First-principles data

Formula & System & Functional & Remark & Lower bound on log10(r_uptake on Mo(110) / r_uptake on Si3N4) at 150 °C & Lower bound on log10(r_uptake on Mo(110) / r_uptake on Si3N4) at 250 °C & Lower bound on log10(r_uptake on Mo(110) / r_uptake on Si3N4) at 350 °C & Upper estimate of log10 of the uptake rate on Mo(110) relative to Si3N4 at 150 °C & Upper estimate of log10 of the uptake rate on Mo(110) relative to Si3N4 at 250 °C & Upper estimate of log10 of the uptake rate on Mo(110) relative to Si3N4 at 350 °C \\
\hline
bare Mo(110) versus amorphous Si3N4 with 4.3 NH2 and 4.3 NH per nm² & initial uptake of Mo(C6H6)2 after the inhibitor acetylacetone (enol) (100 Pa; a full layer wherever it stays), precursor at 10 Pa & transition-state theory on rev-vdW-DF2//r²SCAN+rVV10 (no better than guessing on published processes) & this method missed its lab check on sticking probabilities; first steps on ideal surfaces, not a film's selectivity; one patch of a glass that a learned potential made; the limits are for a further step that takes 1 s or no time; the slab has a lower form; this approach missed its lab check on selectivity; uptake on Mo(110) is rough; uptake on Si3N4 may be too low & -5.7 & -3.8 & -2.5 & -2.1 & -1.0 & -0.4 \\